First-principles data

- Mg2CdO3 (P-3m1): r²SCAN position of the strongest infrared absorption band 344 cm^-1, integrated intensity of the strongest infrared absorption band 1988 km/mol, total infrared intensity 3766 km/mol, highest LO frequency of the IR-active modes 647 cm^-1
- CdZnS₂ (I4̄2d): r²SCAN position of the strongest infrared absorption band 250 cm^-1, integrated intensity of the strongest infrared absorption band 691 km/mol, total infrared intensity 1116 km/mol, highest LO frequency of the IR-active modes 331 cm^-1
- vivianite-type Ni₃(PO₄)₂·8H₂O: r2SCAN+U+rVV10 and HSE06 position of the strongest infrared absorption band 3189 cm^-1, integrated intensity of the strongest infrared absorption band 6970 km/mol, total infrared intensity 37506 km/mol, highest LO frequency of the IR-active modes 3528 cm^-1
- CaGa2Te4 (Cccm): r2SCAN+rVV10 and r2SCAN position of the strongest infrared absorption band 181 cm^-1, integrated intensity of the strongest infrared absorption band 428 km/mol, total infrared intensity 1673 km/mol, highest LO frequency of the IR-active modes 225 cm^-1